Al$_{5}$Pt (space group P$\bar{3}$m1, No. 164) / MACE-MPA-0 (machine-learned potential) / lowest optical phonon at the zone centre (negative if imaginary) 59.29 cm⁻¹
Fe$_{6}$NO (space group R$\bar{3}$, No. 148) / GGA-PBEsol / lowest optical phonon at the zone centre (negative if imaginary) 135.0 cm⁻¹
NaAg2AlCl6 (space group Fm-3m) / PET-MAD-S 1.6 (machine-learned potential) / lowest optical phonon at the zone centre (negative if imaginary) -133.7 cm⁻¹
CuLuO$_{2}$ (space group P6$_{3}$/mmc, No. 194) / MACE-MPA-0 (machine-learned potential) / lowest optical phonon at the zone centre (negative if imaginary) 32.37 cm⁻¹
Cu$_{3}$PtNi$_{3}$ (space group R3m, No. 160) / EAM (force field) / lowest optical phonon at the zone centre (negative if imaginary) 42.79 cm⁻¹
Mg2Sb2O7 (space group C2/m) / r²SCAN / lowest optical phonon at the zone centre (negative if imaginary) 63.34 cm⁻¹
CdAu$_{2}$SiSe$_{4}$ (space group I$\bar{4}$2m, No. 121) / r²SCAN / lowest optical phonon at the zone centre (negative if imaginary) -33.94 cm⁻¹
LaLiIn (space group P63/mmc) / PET-MAD-S 1.6 (machine-learned potential) / lowest optical phonon at the zone centre (negative if imaginary) 66.70 cm⁻¹
Co$_{4}$RhTa (space group F$\bar{4}$3m, No. 216) / r²SCAN (remark: doubtful) / lowest optical phonon at the zone centre (negative if imaginary) 110.0 cm⁻¹
Pd6AuCu2Sn3 (space group Pmmm) / r²SCAN / lowest optical phonon at the zone centre (negative if imaginary) 51.69 cm⁻¹
Nb3Cu (space group P4/nmm) / PET-OMat-S (machine-learned potential) / lowest optical phonon at the zone centre (negative if imaginary) 38.54 cm⁻¹
U$_{2}$KS$_{6}$ (space group Immm, No. 71) / MACE-MPA-0 (machine-learned potential) / lowest optical phonon at the zone centre (negative if imaginary) 54.35 cm⁻¹